We ran rev-vdW-DF2 on Pd_Ni in δ-Ni₂Si(100) (Ni-terminated, 4.4 Å below the surface) (axes b < a < c) and found that its height of Pd above the clean surface's top atoms is -4.34 Å, its displacement of Pd from the lattice site is 0.07 Å, its distance from Pd to the nearest Si is 2.42 Å, its distance from Pd to the nearest Ni is 2.60 Å, its Bader charge of Pd is -0.52 e and its largest displacement of a host atom is 0.21 Å.